HSE06-D3(BJ)//r²SCAN+rVV10 with a CCSD(T) cluster correction predicts that the etch step (*C)3SiH + I(g) → (*C)3Si• + HI(g) (I• taking H) on 4H-SiC(0001) slab whose top-layer Si atoms are each capped with a single H (0.98 nm² cell) (remark: this method missed its lab check on barriers; no saddle was found; on the hexagonally stacked one of this polytype's two terraces; semilocal DFT tends to lower or remove radicals' barriers) has an intrinsic activation barrier (referenced to the adsorbed reactants) of 0.99 eV.

r²SCAN+rVV10//rev-vdW-DF2 gives Si2H6* → SiH3SiH2* + H* on Mo(110) precovered with 2.9 (CH3)3CN/nm² (1.75 nm² cell) (remark: the same calculation in rev-vdW-DF2 missed its lab check on clean surfaces' barriers; it may split as it lands; the saddle is mainly another motion than the bond's breaking) an activation energy (E_a) relative to the adsorbed reactant state of 0.23 eV.

r2SCAN meta-GGA predicts that the deformation-type intrinsic stacking fault (I2) on (0001) in CdS (space group P6_3mc) (under 2% tensile biaxial strain in the plane) (remark: not checked against measurements) has a planar fault energy of 18.8 mJ/m².

r2SCAN meta-GGA gives an In atom (neighbours O at 2.10, 2.12, 2.15, 2.19, 2.22 and 2.41 Å; nearest metal Ga at 2.95 Å) in a-In-Ga-O (cation ratio In:Ga = 3:1) (defect-free, quenched sample 4) (remark: not checked against measurements; a learned potential made the glass) a ΔE_B(In 1s, initial state) with respect to the pristine-film In average of -0.18 eV.

harmonic transition-state theory on r²SCAN+rVV10//rev-vdW-DF2 predicts that the reaction Ru(acac)3* → Ru(acac)2* + acac* on Ru(0001) precovered with 0.6 acac per nm² (1.59 nm² cell, acac: acetylacetonate) (remark: the same calculation in rev-vdW-DF2 missed its lab check on clean surfaces' barriers; the barrier may be too high, as the path starts above the reactants' lowest state; DFT didn't follow the whole path; may be too fast, as any rise to the separated fragments isn't counted) has a log10 of the forward rate constant in s⁻¹ at 200 °C of 0.1, a log10 of the forward rate constant in s⁻¹ at 300 °C of 2.3 and a log10 of the forward rate constant in s⁻¹ at 400 °C of 3.8.

r²SCAN on r²SCAN+rVV10 geometries predicts that 2H-MoSe2 (space group P63/mmc) doped with 2.0×10²¹ cm⁻³ tantalum occupying 12.5% of the molybdenum sites (bulk layered crystal, periodic array of neutral dopants, at the undoped r2SCAN+rVV10 lattice, no spin-orbit coupling) (remark: not checked against measurements) has a calculated undoped host band gap of 0.998 eV.

r2SCAN meta-GGA gives an O atom (bonded to 3 In; 3.14 Å from the defect) at an O vacancy holding one H (charge -1; as H on metal; the missing O was bonded to 1 In, 1 Ga and 2 Zn; nearest metals Zn at 1.6 Å, In at 2.0 Å, In at 2.2 Å, Zn at 2.3 Å and Ga at 3.0 Å) in a-InGaZnO (In:Ga:Zn = 4:2:3) (remark: not checked against measurements; a learned potential made the glass; it may ionize in a larger cell; metals trap two of the electrons, and in HSE06 such forms are almost never as stable as charge +1; without the cell's charged background, about 0.2 eV higher per unit of positive charge; with the core hole its sign may differ) a ΔE_B(O 1s, initial state) with respect to the pristine-film O average of -0.26 eV and an initial-state ΔBE(O 1s) vs. the same atom without the defect of 0.07 eV.

RPBE//rev-vdW-DF2 predicts that the net reaction Ir(CH2CHCH2)3 + 51/2 O3 → Ir + 9 CO2 + 51/2 O2 + 15/2 H2O (solid Ir, all other species gaseous) (remark: this method missed its lab check, putting depositions too far uphill) has an electronic energy change of the reaction, ΔE of -91.53 eV, a reaction Gibbs energy at 200 °C with all gaseous species at partial pressures of 1 bar of -101.75 eV, a reaction Gibbs energy at 300 °C with all gaseous species at partial pressures of 1 bar of -103.99 eV and a reaction Gibbs energy at 400 °C with all gaseous species at partial pressures of 1 bar of -106.16 eV.

HSE06 hybrid DFT gives Cd2PdSr (space group Cmcm) (r2SCAN structure, axes a < c < b) a v_F (Fermi-surface average) of 7.55 ×10⁵ m/s.

HSE06 hybrid DFT gives Zn on Si's site next to interstitial H in diamond cubic Si (space group Fd-3m) (charge 0, spin 1/2, about C1 symmetry, nucleus: Zn with 1 H at 1.75 Å and 3 Si at 2.33 to 2.39 Å, part of the defect, 2.39 Å from the atom with the most spin) (remark: probably depends on the cell's size; the isotropic part lacks core polarization) a ⁶⁷Zn principal hyperfine coupling constant (smallest in magnitude) of -3.35 MHz, a zinc-67 hyperfine interaction along the principal axis of intermediate coupling strength of -35.3 MHz and a ⁶⁷Zn HFC tensor eigenvalue of greatest magnitude of -37.9 MHz.

r²SCAN+rVV10 gives atomic H adsorbed on Co(0001), with a full layer of H in fcc hollows (coverage 1.19 per nm²) (remark: not checked against measurements) a binding energy to the surface (negative if bound) of -1.96 eV and an adsorption energy with respect to 1/2 H2(g) of 0.38 eV.

HSE06 hybrid DFT predicts that an As-on-In substitution (As_In) in zincblende InP (in its lowest form at each charge) has a relaxation volume in charge state +1 with the Fermi level at the valence band maximum of -3.0 Å3, a relaxation volume ΔV_rel of the +1 charge state, Fermi energy at the conduction band edge of 11.2 Å3, a strain derivative of the defect formation energy, dE_f/dε, for biaxial tension in the (001) plane, q = +1, E_F at the VBM of 12 meV/% and a ∂E_form/∂ε for [110] uniaxial loading with free lateral relaxation, tensile strain positive, charge +1, Fermi energy at the VBM of 6 meV/%.

LAK on r²SCAN geometries predicts that an In atom (neighbours O at 2.05, 2.09, 2.13, 2.31 and 2.45 Å; nearest metal Zn at 2.96 Å; 5.03 Å from the defect) at an O vacancy (charge +1; the missing O was bonded to 2 In and 2 Zn; nearest metals In at 1.8 Å, Zn at 2.3 Å, In at 2.6 Å, Zn at 3.2 Å and Zn at 3.3 Å) in amorphous In-Zn oxide (In:Zn = 1:3) (remark: a learned potential made the glass; it may ionize in a larger cell; this form is never the stable one in HSE06) has a s-projected atomic spin population (PAW sphere) of 0.002 electrons, a p contribution to the atom's net spin in its projector augmented-wave (PAW) sphere of 0.001 electrons and a d-orbital spin population in the atom's PAW sphere of 0.001 electrons.

rev-vdW-DF2 predicts that the elementary step MoBr* + H* → Mo* + HBr* on tetragonal MoSi2(112) with Si termination (remark: this method missed its lab check) has an E_TS − E_IS, with the reactants adsorbed separately as the initial state of 2.61 eV.

HSE06 ΔSCF predicts that a Si atom (bonded to 3 O at 1.66 to 1.70 Å and 1 Hf at 2.86 Å; 1.4 Å from the defect's centre; 0.9 Å into the amorphous SiO2 from the interface) at an O vacancy (charge 0; 0.3 Å into the amorphous HfO2 from the interface) in a stack of a-HfO2 on a-SiO2 (remark: atoms' shifts narrowly missed their lab check; one small model of the interface; the frozen core made Si's shifts 12% too large in test molecules) has a Si 2p core-electron binding energy shift (ΔCEBE), zeroed at the interior average of the amorphous SiO2 film without the defect of -1.67 eV.

rev-vdW-DF2 gives the reaction TiCl4(g) + 8 SiHCl3(g) → TiSi2(s) + 4 SiCl4(g) + 2 SiCl2(g) + 8 HCl(g) (remark: this method missed its lab check, putting depositions too far uphill) an electronic energy change of the reaction, ΔE of 9.05 eV, a reaction Gibbs energy at 200 °C with all gaseous species at partial pressures of 1 bar of 5.89 eV, a reaction Gibbs energy at 300 °C with all gaseous species at partial pressures of 1 bar of 5.28 eV and a reaction Gibbs energy at 400 °C with all gaseous species at partial pressures of 1 bar of 4.68 eV.

r²SCAN+rVV10 with PBEsol's Born charges and ε∞ gives Hf-doped rutile TiO2 (1 Hf replacing Ti in 8 formula units) (stress-free, space group C2/m, the ideal rutile cell's axes a ≤ b, single domain at 0 K and fixed strain) (remark: this method missed its lab check; undoped rutile TiO2 comes out much too soft) a smallest eigenvalue of the static dielectric tensor of 158, a middle eigenvalue of the static dielectric tensor of 181 and a static dielectric constant κ along the highest-permittivity principal axis of 259.

HISS predicts that W on Ga's site in β-Ga2O3 (space group C2/m) (on the Ga site with 6 O neighbours at a mean 2.00 Å, net spin 2 μB at charge +1 and 3 μB at charge 0) (remark: the host also self-traps holes; such values missed their lab check) has a vertical PL energy, valence band hole captured by the defect at q = 0 of 3.54 eV.

HSE06 on r²SCAN geometries predicts that an O atom (bonded to 2 Ga and 1 Zn; 3.06 Å from the defect) at interstitial H (charge -1; as H on metal; nearest metals Ga at 1.7 Å, Zn at 1.7 Å, Ga at 3.0 Å, In at 3.3 Å and Ga at 3.4 Å) in amorphous InGaZnO4 (remark: such values missed their lab check; a learned potential made the glass; the structure isn't a minimum in HSE06; usually not the lowest form at this charge; the sign means little, as η is near 1) has a ¹⁷O NMR quadrupolar coupling parameter C_Q of 3.43 MHz.

r²SCAN+rVV10 gives Y-doped polar orthorhombic Hf0.5Zr0.5O2 (Pca2₁) with Y on 6.25% of cation sites and charge-compensating vacancies on 1.56% of O sites (clamped to the polar phase's (001) plane at -3% biaxial strain, in its own lowest orientation, one quasi-random Hf15Zr15Y2O63 cell) a mean Y charge state from Bader partitioning, positive for electron loss of 2.23 e, a mean Hf charge state from Bader partitioning, positive for electron loss of 2.72 e, a mean Zr charge state from Bader partitioning, positive for electron loss of 2.68 e and a mean O charge state from Bader partitioning, positive for electron loss of -1.36 e.

LAK + Boltzmann transport with a constant mean free path predicts that OsSi2 (space group C2/m) (r2SCAN structure, axes b < c < a) (remark: not checked against measurements; its Fermi surface is small, so slight doping could change this greatly; it has a gap, or nearly one, in some functional, so may be no metal) has a transverse ordinary magnetoresistance Δρ/ρ_0 (three-axis mean, B × mean free path = 100 T·nm) of 2.2 %, a transverse ordinary magnetoresistance Δρ/ρ_0 (three-axis mean, B × mean free path = 1000 T·nm) of 120 %, an orbital contribution to the longitudinal magnetoresistance at Bλ = 100 T nm, averaged over x, y and z of 0.64 % and an orbital contribution to the longitudinal magnetoresistance at Bλ = 1000 T nm, averaged over x, y and z of 11 %.

r²SCAN+rVV10 gives an unsupported 2-cation-layer HfO2 (110) slab cleaved from the tetragonal P42/nmc phase (indexed on a 3.6 × 3.6 × 5.2 Å cell, bare, held to its symmetry) (remark: not checked against measurements; keeps its phase only while its symmetry is held) a mean metal–ligand bond distance ⟨d⟩ in metal layer 1 numbered from the surface and averaged over the two faces of 2.052 Å.

scalar-relativistic r²SCAN predicts that an isolated neutral Cu–Pd atom pair (lowest electronic state found, relative to the separate atoms) (remark: not checked against measurements) has an interaction energy ΔE_int at 0.7 Å of 589.6 eV, an interaction energy ΔE_int at 0.8 Å of 347.5 eV, an interaction energy ΔE_int at 0.9 Å of 213.5 eV, an interaction energy ΔE_int at 1 Å of 133.2 eV, an interaction energy ΔE_int at 1.1 Å of 83.18 eV and an interaction energy ΔE_int at 1.2 Å of 51.75 eV.

HSE06-D3(BJ)//r²SCAN+rVV10 predicts that the etch step (*N)3SiF + COF2(g) → (*N)2SiF2 + *N(COF) (COF2 breaking the Si-N back bond) on a-Si3N4 with coverages of 4.3 nm⁻² for F and 4.3 nm⁻² for NH (at the Si that starts bonded to F at 1.58, N at 1.73, N at 1.77 and N at 1.80 Å, whose 1.77 Å bond breaks, 1.16 nm² cell) (remark: its edge-sharing tetrahedra may be unusually reactive; one patch of a glass that a learned potential made; one site of one small amorphous model; the surface is metastable, as it has a lower form) has a calculated gap between the highest occupied and lowest unoccupied levels of the thin slab with adsorbed products, including surface states of 5.04 eV.

r²SCAN+rVV10 gives the reaction O-H* + MoF6 → O-MoF5* + HF on methylated amorphous SiO2 (a model of SiOCH), with 2.8 Si-CH3 and 1.4 OH per nm² (1.45 nm² cell) (remark: this method missed its lab check on barriers; one patch of a glass that a learned potential made; the slab may have a lower form) a ΔE‡ (from the adsorbed state) of 0.80 eV and a transition-state energy referenced to the reactants at infinite separation of 0.27 eV.

r2SCAN meta-GGA gives a periodically ordered alloy containing 1 Sb_As per 4 As lattice sites in GaAs (space group F-43m) (neutral Ga4As3Sb cell of symmetry P-43m, in tension along [111], other stresses relaxed) (remark: not checked against measurements; earlier instabilities weren't tested) a tensile σ_ideal (first true-stress peak) of 11.7 GPa, a nominal tensile strain at the stress maximum of 15 % and a relative change in theoretical tensile strength σ_th vs. the pure host of -10.9 %.

RPBE//r²SCAN+rVV10 gives the ligand transfer Cl* + Hacac → acac* + HCl, which hands acac to a top Cu atom (originally bonded to 3 Cl) on (110) CuCl surface (1.60 nm² cell) (remark: r2SCAN+rVV10 missed its lab check on barriers; a lower path may exist; the whole slab distorted, so it may not be the real surface) a ΔE‡ relative to the adsorbed state of 1.27 eV, an energy of the TS referenced to the separated reactants of 1.61 eV and a transition-state energy relative to the adsorbed products of -0.02 eV.

ωB97M-V//ωB97X-D3(BJ) predicts that the I-loss channel forming SiFI2⁻ in DEA to gaseous SiFI3 (remark: not checked against measurements) has a 0 K thermochemical threshold energy of -0.26 eV.

r²SCAN+rVV10 predicts that rutile TiO2 with 2 Al for Ti and 1 O vacancy in 8 formula units (lowest arrangement found, (110) film clamped to the lattice of IrO2, space group Cm) (remark: not checked against measurements) has a fractional contribution of oxygen to the valence band edge of 0.98, a fractional contribution of titanium to the conduction band edge of 0.91 and a fractional contribution of oxygen to the conduction band edge of 0.09.

r2SCAN meta-GGA gives an In atom (with a share of the trapped electrons; neighbours O at 2.14, 2.16, 2.21 and 2.21 Å; H at 2.37 Å; nearest metal In at 3.00 Å; 2.37 Å from the defect) at an O vacancy holding one H (charge -1; as H on metal; the missing O was bonded to 2 In and 2 Zn; nearest metals Zn at 1.9 Å, Zn at 2.0 Å, In at 2.2 Å, In at 2.4 Å and Zn at 3.3 Å) in a-In-Zn-O (cation ratio In:Zn = 1:2) (remark: a learned potential made the glass; it may ionize in a larger cell; metals trap two of the electrons, and in HSE06 such forms are almost never as stable as charge +1) an increase in s-electron count within the atomic sphere relative to the same atom without the defect of 0.06.

rev-vdW-DF2//PBE0-D3(BJ) predicts that the gas-phase reaction Al(CH3CH(CH3)O)(C2H5)2 → AlH(CH3CH(CH3)O)(C2H5) + C2H4 (remark: the same calculation in ωB97M-V missed its lab check on main-group barriers) has an activation enthalpy of an individual reaction step at 298 K of 127.8 kJ/mol.

rev-vdW-DF2 predicts that the reaction OH* → H* + O* on Si-terminated tetragonal WSi2(112) (remark: not checked against measurements; the surface itself rearranges) has a reaction energy E_rxn, non-interacting separate adsorbates of -0.13 eV.